Computed values

F-43m GaP containing 3.9×10²⁰ cm⁻³ of O_P defects (1.56% of P sites), periodic array of neutral dopants, at the undoped r2SCAN lattice, no spin-orbit coupling / LAK on r²SCAN geometries (remark: not checked against measurements) / theoretical Δ(EC − EV) on doping for the host-like band edges 0.058 eV
Zn2SnO4 (P4122) doped with Cl on 1.56% of the O sites (7.7×10²⁰ cm⁻³), periodic array of neutral dopants, site beside 3 Zn and 1 Sn, at the undoped r2SCAN lattice, no spin-orbit coupling / LAK on r²SCAN geometries (remark: the same calculation in HSE06 missed its lab check) / theoretical Δ(EC − EV) on doping for the host-like band edges 0.025 eV
2H-MoTe2:Br (P63/mmc, [Br] = 4.1×10²⁰ cm⁻³, 1.56% of Te sites), bulk layered crystal, periodic array of neutral dopants, at the undoped r2SCAN+rVV10 lattice, site symmetry 3m, no spin-orbit coupling / LAK on r²SCAN+rVV10 geometries (remark: the same calculation in HSE06 missed its lab check; another form is close in energy, and other methods may prefer it) / theoretical Δ(EC − EV) on doping for the host-like band edges -0.019 eV
2H-MoS2:Cl (P63/mmc, [Cl] = 3.7×10²⁰ cm⁻³, 1% of S sites), bulk layered crystal, periodic array of neutral dopants, at the undoped r2SCAN+rVV10 lattice, site symmetry m, no spin-orbit coupling / LAK on r²SCAN+rVV10 geometries (remark: not checked against measurements; another form is close in energy, and other methods may prefer it; other states lie between the host-like edges) / theoretical Δ(EC − EV) on doping for the host-like band edges -0.007 eV
diamond (Fd-3m) with 3.12% of the C atoms replaced by As (5.5×10²¹ cm⁻³), periodic array of neutral dopants, at the undoped r2SCAN lattice, no spin-orbit coupling / TASK on r²SCAN geometries (remark: the same calculation in HSE06 missed its lab check) / theoretical Δ(EC − EV) on doping for the host-like band edges -0.349 eV
Sn-doped BAs (F-43m, 3.12% of B sites substituted, 1.1×10²¹ cm⁻³), periodic array of neutral dopants, at the undoped r2SCAN lattice, no spin-orbit coupling / TASK on r²SCAN geometries (remark: the same calculation in HSE06 missed its lab check) / theoretical Δ(EC − EV) on doping for the host-like band edges -0.131 eV
β-Ga2O3:Y (C2/m) with [Y] = 3.2×10²¹ cm⁻³ (8.33% of the Ga sites), periodic array of neutral dopants, site beside 6 O, at the undoped r2SCAN lattice, no spin-orbit coupling / HSE06 on r²SCAN geometries (remark: this method missed its lab check) / theoretical Δ(EC − EV) on doping for the host-like band edges 0.313 eV
Zn2SnO4 (P4122) with Hf on 12.5% of the Sn sites (1.5×10²¹ cm⁻³), periodic array of neutral dopants, at the undoped r2SCAN lattice, no spin-orbit coupling / LAK on r²SCAN geometries (remark: the same calculation in HSE06 missed its lab check) / theoretical Δ(EC − EV) on doping for the host-like band edges 0.157 eV
Zn2SnO4 (P4122) doped with Sb on 6.25% of the Sn sites (7.7×10²⁰ cm⁻³), periodic array of neutral dopants, at the undoped r2SCAN lattice, no spin-orbit coupling / DFT-r2SCAN (remark: the same calculation in HSE06 missed its lab check) / theoretical Δ(EC − EV) on doping for the host-like band edges -0.059 eV
P63mc 4H-SiC with 0.781% substitution of Si by N (3.8×10²⁰ cm⁻³), periodic array of neutral dopants, site beside 4 C (quasi-cubic), at the undoped r2SCAN lattice, site symmetry m, no spin-orbit coupling / LAK on r²SCAN geometries (remark: not checked against measurements; another form is close in energy, and other methods may prefer it; other states lie between the host-like edges) / theoretical Δ(EC − EV) on doping for the host-like band edges 0.006 eV
2H-WSe2:O (P63/mmc, [O] = 3.2×10²⁰ cm⁻³, 1% of Se sites), bulk layered crystal, periodic array of neutral dopants, at the undoped r2SCAN+rVV10 lattice, no spin-orbit coupling / LAK on r²SCAN+rVV10 geometries (remark: the same calculation in HSE06 missed its lab check) / theoretical Δ(EC − EV) on doping for the host-like band edges -0.003 eV
3C-SiC (space group F-43m) with 1.56% of the Si atoms replaced by S (7.6×10²⁰ cm⁻³), periodic array of neutral dopants, at the undoped r2SCAN lattice, site symmetry -43m, no spin-orbit coupling / LAK on r²SCAN geometries (remark: the same calculation in HSE06 missed its lab check; another form is close in energy, and other methods may prefer it) / theoretical Δ(EC − EV) on doping for the host-like band edges -0.107 eV
C-doped GaP (F-43m, 6.25% of P sites substituted, 1.5×10²¹ cm⁻³), periodic array of neutral dopants, at the undoped r2SCAN lattice, no spin-orbit coupling / HSE06 on r²SCAN geometries (remark: this method missed its lab check) / theoretical Δ(EC − EV) on doping for the host-like band edges -0.038 eV
2H-MoTe2:S (P63/mmc, [S] = 2.6×10²⁰ cm⁻³, 1% of Te sites), bulk layered crystal, periodic array of neutral dopants, at the undoped r2SCAN+rVV10 lattice, no spin-orbit coupling / TASK on r²SCAN+rVV10 geometries (remark: the same calculation in HSE06 missed its lab check) / theoretical Δ(EC − EV) on doping for the host-like band edges -0.003 eV
GaAs (F-43m) with P on 3.12% of the As sites (6.9×10²⁰ cm⁻³), periodic array of neutral dopants, at the undoped r2SCAN lattice, no spin-orbit coupling / HSE06 on r²SCAN geometries (remark: this method missed its lab check) / theoretical Δ(EC − EV) on doping for the host-like band edges 0.010 eV
F-43m AlSb containing 5.4×10²⁰ cm⁻³ of O_Sb defects (3.12% of Sb sites), periodic array of neutral dopants, at the undoped r2SCAN+rVV10 lattice, site symmetry 3m, no spin-orbit coupling / TASK on r²SCAN geometries (remark: not checked against measurements; other states lie between the host-like edges) / theoretical Δ(EC − EV) on doping for the host-like band edges 0.043 eV
Se-doped AlSb (F-43m, 6.25% of Sb sites substituted, 1.1×10²¹ cm⁻³), periodic array of neutral dopants, at the undoped r2SCAN+rVV10 lattice, no spin-orbit coupling / TASK on r²SCAN geometries (remark: the same calculation in HSE06 missed its lab check) / theoretical Δ(EC − EV) on doping for the host-like band edges -0.079 eV
InGaZnO4 (R3m) doped with antimony to 4.9×10²⁰ atoms/cm³ (4% of the zinc sites), crystal with Ga and Zn in separate layers, periodic array of neutral dopants, at the undoped r2SCAN lattice, site symmetry m, no spin-orbit coupling / LAK on r²SCAN geometries (remark: the same calculation in HSE06 missed its lab check) / theoretical Δ(EC − EV) on doping for the host-like band edges 0.274 eV
InGaZnO4 (R3m) doped with sulfur to 7.7×10²⁰ atoms/cm³ (1.56% of the oxygen sites), crystal with Ga and Zn in separate layers, periodic array of neutral dopants, site beside 1 Ga and 3 Zn, at the undoped r2SCAN lattice, site symmetry 3m, no spin-orbit coupling / LAK on r²SCAN geometries (remark: the same calculation in HSE06 missed its lab check; another form is close in energy, and other methods may prefer it) / theoretical Δ(EC − EV) on doping for the host-like band edges -0.115 eV
F-43m GaAs containing 6.9×10²⁰ cm⁻³ of B_Ga defects (3.12% of Ga sites), periodic array of neutral dopants, at the undoped r2SCAN lattice, no spin-orbit coupling / DFT-r2SCAN (remark: the same calculation in HSE06 missed its lab check) / theoretical Δ(EC − EV) on doping for the host-like band edges -0.106 eV
Mg-doped GaSb (F-43m, 6.25% of Ga sites substituted, 1.1×10²¹ cm⁻³), periodic array of neutral dopants, at the undoped r2SCAN+rVV10 lattice, no spin-orbit coupling / DFT-r2SCAN (remark: the same calculation in HSE06 missed its lab check) / theoretical Δ(EC − EV) on doping for the host-like band edges 0.074 eV
2H-MoS2 (P63/mmc) with P on 1.56% of the S sites (5.8×10²⁰ cm⁻³), bulk layered crystal, periodic array of neutral dopants, at the undoped r2SCAN+rVV10 lattice, no spin-orbit coupling / HSE06 on r²SCAN+rVV10 geometries (remark: this method missed its lab check) / theoretical Δ(EC − EV) on doping for the host-like band edges -0.109 eV
P-3m1 HfS2 doped with 6.2×10^20 cm^-3 Br on S sites (2.08% substitution), bulk layered crystal, periodic array of neutral dopants, at the undoped r2SCAN+rVV10 lattice, no spin-orbit coupling / TASK on r²SCAN+rVV10 geometries (remark: the same calculation in HSE06 missed its lab check) / theoretical Δ(EC − EV) on doping for the host-like band edges 0.017 eV
F-43m InSb containing 4.5×10²⁰ cm⁻³ of Se_Sb defects (3.12% of Sb sites), periodic array of neutral dopants, at the undoped r2SCAN+rVV10 lattice, no spin-orbit coupling / HSE06 on r²SCAN geometries (remark: this method missed its lab check) / theoretical Δ(EC − EV) on doping for the host-like band edges -0.127 eV